First-principles data

Q: What does r2SCAN give for orthorhombic Ba$_{4}$P$_{2}$S (001) (space group Pnma)?
A: The adsorption energy of whole H2 in r2SCAN is -0.08 eV.

Q: What does r2SCAN give for the (151) surface of Sc2Si3 (space group Cmcm)?
A: The work function is 4.26 eV.

Task: estimate the r2SCAN+rVV10 result for trigonal MgYKGe$_{2}$Se$_{6}$ (space group P312).
Answer: shear modulus 13 GPa and Young's modulus 33 GPa

Task: estimate the a learned potential result for tetragonal OsV$_{4}$ (space group I4/m).
Answer: cost of the cheapest exchange of two atoms by a learned potential, in cells that it relaxed and DFT didn't 0.35 eV and height of the lowest other order in the smallest cells, or in any if it lies clearly below the crystal, by a learned potential, in cells that it relaxed and DFT didn't -19 meV per atom

Task: estimate the r2SCAN+rVV10 result for rhombohedral SnNaP (space group R3m).
Answer: shear modulus 14 GPa and Young's modulus 37 GPa

Q: What does r2SCAN give for tetragonal Al$_{2}$Ni$_{8}$Si (space group I4/mmm)?
A: The shear modulus is 82 GPa and the Young's modulus is 216 GPa.

Q: What does r2SCAN+U give for Pb2ThO4 (space group I4/mmm)?
A: The magnetic moment is 0.00 μB per atom.

Q: What does r2SCAN give for monoclinic TaAu$_{3}$Zn$_{2}$O$_{6}$ (space group C2/m)?
A: The volume is 13.0 Å³ per atom.

Q: What does r2SCAN give for rhombohedral ScKO$_{2}$ (10$\bar{1}$1) (space group R$\bar{3}$m)?
A: The surface energy is 0.86 J/m².

Task: estimate the r2SCAN result for monoclinic Ti$_{9}$Hf$_{3}$Na$_{4}$N$_{16}$ (space group Pm).
Answer: formation energy -1.61 eV per atom

Q: What does r2SCAN give for PrRu2Si2 (space group Fddd)?
A: The formation energy is -0.86 eV per atom.

Task: estimate the r2SCAN result for perovskite BiSrO$_{3}$.
Answer: density 7.39 g/cm³, energy above competing phases -3 meV/atom and cohesive energy 4.52 eV/atom

Q: What does r2SCAN+rVV10 give for tetragonal ScAgTe$_{2}$ (space group I$\bar{4}$2d)?
A: The formation energy is -0.74 eV per atom.

Q: What does HSE06 give for monoclinic ReW$_{7}$Ba$_{16}$O$_{39}$N (space group Cm)?
A: The theoretical band gap with spin-orbit coupling is 2.80 eV, the density is 7.26 g/cm³ and the energy above competing phases is 24 meV/atom.

Q: What does r2SCAN give for orthorhombic Hf$_{3}$Ca$_{4}$O$_{10}$ (001) (space group Pbca)?
A: The ionization energy is 4.88 eV.

Q: What does r2SCAN give for tetragonal Tc$_{5}$Ge$_{2}$As$_{5}$ (001) (space group P$\bar{4}$n2)?
A: The adsorption energy of whole H2O in r2SCAN is -0.70 eV.

Task: estimate the r2SCAN result for hexagonal AlTi$_{5}$Hf$_{3}$ (space group P$\bar{6}$2c).
Answer: magnetic moment 0.15 μB per atom

Task: estimate the r2SCAN result for orthorhombic aluminum antimonate (space group Cmmm).
Answer: volume 10.2 Å³ per atom

Task: estimate the r2SCAN result for Pb5O8 (space group C2/m).
Answer: formation energy -1.05 eV per atom

Task: estimate the r2SCAN result for orthorhombic PdTi (space group Pnma).
Answer: density 8.22 g/cm³, energy above competing phases 33 meV/atom, cohesive energy 4.91 eV/atom and states at Fermi level 0.70 per eV per atom

Task: estimate the r2SCAN+rVV10 result for Tb2Ge2O7 (space group P1).
Answer: bulk modulus 136 GPa

Task: estimate the r2SCAN result for a neutral O vacancy in Sr3Ru2O7 (space group Ccce) (O-rich).
Answer: formation energy 3.84 eV

Q: What does r2SCAN+rVV10 give for the (03-32) surface of BiMgSbO6 (space group P321) (remark: a learned potential puts a cut that couldn't be used 0.15 J/m² lower)?
A: The semilocal electron affinity is 6.59 eV and the semilocal ionisation energy is 7.44 eV.

Q: What does r2SCAN give for Ti7WRu6 (space group R-3)?
A: The shear modulus is 108 GPa and the Young's modulus is 278 GPa.